First-principles data

1. hydroxylated HfO2(001) of the monoclinic phase, with 7.6 bridging OH groups per nm², reaction O-Zr(C5H5)(NMe2)2* + H2O → O-Zr(C5H5)(NMe2)(OH)* + HNMe2 (co-reactant's ligand exchange; following O-H* + ZrCp(NMe2)3 → O-Zr(C5H5)(NMe2)2* + HNMe2; the grafted Zr is bonded to two O and one OH of the surface), 1.06 nm² cell: r2SCAN+rVV10 (remark: so low a frequency is only rough) lower bound on the transition state's imaginary frequency 131 cm-1
2. bare rutile GeO2(110), etch step CF3I(g) → CF3 (on 1 O) + I (on 1 Ge) (CF3I breaking its C-I bond), 1.07 nm² cell: r2SCAN+rVV10 (remark: sensitive to the slab's thickness; so low a frequency is only rough) lower bound on the transition state's imaginary frequency 196 cm-1
3. Ge(110):H (1 H per top Ge), etch step (*Ge)(*GeH)GeF2 + HF(g) + HF(g) → (*Ge)GeF3 + *GeH2 + HF(g) (HF breaking the Ge-Ge chain bond, with a second HF as the proton's relay; once the site has reacted with 1 HF), 1.36 nm² cell: r2SCAN+rVV10 lower bound on the transition state's imaginary frequency 1048 cm-1
4. Si(110):H (1 H per top Si), etch step (*Si)(*SiH)2Si• + FNO(g) → (*Si)(*SiH)2SiF + NO(g) (the dangling bond taking F from FNO), 1.25 nm² cell: r2SCAN+rVV10 (remark: other bonds change too; so low a frequency is only rough) lower bound on the transition state's imaginary frequency 101 cm-1
5. β-Si3N4(10-10) with 4.5 NH2 and 4.5 NH per nm², etch step (*N)3Si(OH) + H2O(g) + H2O(g) → (*N)2Si(OH)2 + *NH + H2O(g) (H2O breaking the Si-N back bond, with a second H2O as the proton's relay), 1.32 nm² cell: r2SCAN+rVV10 lower bound on the transition state's imaginary frequency 522 cm-1
6. α-cristobalite SiO2(101) with 4.9 single silanols per nm², reaction O-ZnCl* + H2O → O-Zn(OH)* + HCl (co-reactant's ligand exchange; following O-H* + ZnCl2 → O-ZnCl* + HCl; the grafted Zn is bonded to one O and one OH of the surface), 1.63 nm² cell: r2SCAN+rVV10 lower bound on the transition state's imaginary frequency 555 cm-1
7. fluorinated β-Ga2O3(010) (2.9 nm⁻² terminal F, 8.7 nm⁻² bridging F), etch step *GaF3 + *O + HF(g) + H2O(g) → *GaF3-F + *O-H + H2O(g) (HF splitting its H-F bond over GaF3 and O, with H2O as the proton's relay), 1.37 nm² cell: r2SCAN+rVV10 (remark: the saddle covers only a later part of the step; the surface is metastable, as it has a lower form; so low a frequency is only rough) lower bound on the transition state's imaginary frequency 196 cm-1
8. α-Al2O3(0001) hydroxylated to 15.3 bridging OH/nm², reaction O-H* + Si(NMe2)4 → O-Si(NMe2)3* + HNMe2 (first ligand exchange), 1.37 nm² cell: r2SCAN+rVV10 (remark: so low a frequency is only rough) lower bound on the transition state's imaginary frequency 158 cm-1